Simulation summary

- bare Rh(111), F atom (bonded to C; F-C 1.38 Å; one of 2 alike) of intact adsorbed hexafluorobutadiene, coverage 1.01 per nm²: PBEsol ΔSCF on r2SCAN+rVV10 geometries (remark: its lab check passed, but had no case like this) binding energy Eb of the fluorine 1s level with respect to the Fermi energy after calibration to one experimental line 684.73 eV